Crystal, Space group, Theory, Longitudinal wave velocity of the polycrystalline aggregate [km s⁻¹], Transverse acoustic velocity v_T in polycrystalline form [km s⁻¹], Debye temperature from elastic constants [K]
Al3InS2Se4, P1, GGA-PBEsol, 3.786, 2.221, 251.9
iron cobalt telluride FeCo₅Te₆, R3̄, GGA-PBEsol, 4.872, 2.587, 336.9
Hf-Au-Al compound HfAuAl, F4̄3m, PET-OMAD-S (machine-learned potential), 4.466, 2.400, 293.6
iridium germanide IrGe₂, Pnnm, GGA-PBEsol, 4.741, 2.531, 327.9
Rh-Au compound RhAu₃, Pm3̄m, DFT-LDA, 3.782, 1.356, 182.0
lithium titanium rhodium silicide LiTiRhSi, F4̄3m, PET-OMAD-S (machine-learned potential), 6.481, 3.490, 493.8
ScAg4Al, F-43m, HSE, 4.447, 2.331, 291.9
Ba-Y-Li-Ag compound Ba₂Y₂Li₃Ag, I4mm, GGA-PBEsol, 3.084, 1.722, 184.7
YHfB4, Immm, GGA-PBEsol, 7.841, 5.105, 756.2
B₄N₂AsP, Pm, GGA-PBEsol, 10.44, 6.518, 1029
iron tungsten boride FeWB₄, Immm, GGA-PBEsol, 6.962, 3.673, 606.5
GaAl₄P₃Se₃, Pmm2, HSEsol, 5.552, 3.150, 372.2